Simulation summary

Compound; Space group; Theory; Shear modulus G [GPa]; E [GPa]
monoclinic V12O29; C2/m, no. 12; r2SCAN+U; 43; 110
orthorhombic MnNiSi; -; DFT (r2SCAN); 89; 224
triclinic Mn6Fe7; P-1, no. 2; DFT (r2SCAN); 56; 141
monoclinic RuNbO4; C2/m, no. 12; DFT (r2SCAN); 78; 210
Th3Si2S; Immm; DFT (r2SCAN); 51; 131
Ti3Cu3O; Fd-3m; DFT (r2SCAN); 83; 215
hexagonal Zr36GaGe17N18; P-6m2, no. 187; DFT (r2SCAN); 83; 214
trigonal Mn2Co3Ge; P-3m1, no. 164; DFT (r2SCAN); 116; 293
K4(CO3)2·3H2O; C2/c; DFT (r2SCAN); 13; 35
BaSr3Zr4O12; Pm; DFT (r2SCAN); 87; 220
Cs8Cd7In8MoF48; Cm; DFT (r2SCAN); 17; 43
monoclinic Ca2Rh3Si5; C2/c, no. 15; DFT (r2SCAN); 67; 172